{"formula": "adsorbate-free β-Ga2O3(010)", "case": "surface O atom (bonded to 4 Ga; 1.6 Å below the adsorbate-free surface's top heavy atom) beside intact adsorbed MoF6, coverage 0.73 per nm²", "xc": "r²SCAN+rVV10", "remark": "the surface is metastable, as it has a lower form; partly dissociated, with a bond stretched by over 18%; at best metastable, as a reacted form is lower; a bond of the surface opens", "min. O-Ga bond distance [angstrom]": 1.88, "longest O–Ga bond length [angstrom]": 2.12}